tetragonal CrHSeS (I4$_1$md, No. 109) by DFT-PBE → max. atomic moment 2.76 μB, volume magnetization μ$_{0M}$ 0.49 T, magnetic energy difference ΔE = E$_{other}$ − E$_{FM}$ (lowest-energy other order) 20 meV per magnetic atom
LiUOsO6 (P-31c) by r2SCAN+U → max. atomic moment 1.26 μB, volume magnetization μ$_{0M}$ 0.00 T, magnetic energy difference ΔE = E$_{other}$ − E$_{FM}$ (lowest-energy other order) -27 meV per magnetic atom
monoclinic MnGeF$_8$ (C2/m, No. 12) by r2SCAN+U → max. atomic moment 2.36 μB, volume magnetization μ$_{0M}$ 0.00 T, magnetic energy difference ΔE = E$_{other}$ − E$_{FM}$ (lowest-energy other order) -1 meV per magnetic atom
tetragonal Ba$_7$MnHgGe (P4/nmm, No. 129) by DFT-r2SCAN → max. atomic moment 3.94 μB, volume magnetization μ$_{0M}$ 0.01 T, magnitude of the spin polarization at the Fermi level 22 %, magnetic energy difference ΔE = E$_{other}$ − E$_{FM}$ (lowest-energy other order) -142 meV per magnetic atom